Q: What does DFT-HSE06 give for Br on N's site in alpha-Si3N4 (space group P31c) (on the 6c site with 3 Si neighbours at a mean 1.73 Å) (remark: a charge may not be stable; the host's gap may be too narrow)?
A: The (0/1-) charge transition level above the VBM is 3.67 eV, the (0/1-) charge transition level below the CBM is 2.46 eV, the (1-/2-) charge transition level above the VBM is 3.82 eV and the (1-/2-) charge transition level below the CBM is 2.31 eV.

Q: What does ωB97M-V//ωB97X-D3(BJ) give for gaseous C7H6F2N (SMILES Nc1ccc([C](F)F)cc1) (remark: not checked against measurements)?
A: The adiabatic electron affinity E$_{ea}$ is 0.83 eV.

Q: What does ωB97M-V/C-PCM//B3LYP-D4 with no outer waters and a literature proton hydration energy give for the reaction [RuF2(H2O)4]⁺(aq) ⇌ [RuF2(OH)(H2O)3](aq) + H⁺(aq) (remark: the same calculation in ωB97M-V/SMD missed its lab check)?
A: The pKa value at 25 °C is -0.1.

Task: estimate the ωB97M-V/C-PCM//B3LYP-D4 result for F⁻ attack in aqueous solution that breaks the Si–Si bond of SiH(OH)-Si on a (100)-type edge of a ten-atom silicon cage passivated with hydrogen (associative pathway, 3 additional explicit waters, etchant concentration 1 mol/L) (remark: this method missed its lab check).
Answer: Gibbs energy change ΔG for forming the prereaction complex from the separated reactants at 25 °C 19.1 kJ/mol, G$_{rel}$ of the 1st TS (forming Si–F bond, 25 °C, zero at separated reactants) 44.3 kJ/mol, Gibbs free energy of the first intermediate (adduct) relative to the separated reactants at 25 °C 23.2 kJ/mol, ΔG of the second intermediate vs. separated reactants (bond broken, new group bound to the center, 25 °C) 23.1 kJ/mol, free energy of the third activated complex (H transfer) relative to the sum of the individual reactant free energies at 25 °C 35.0 kJ/mol and product-complex free energy at 25 °C, referenced to the free reactants -43.7 kJ/mol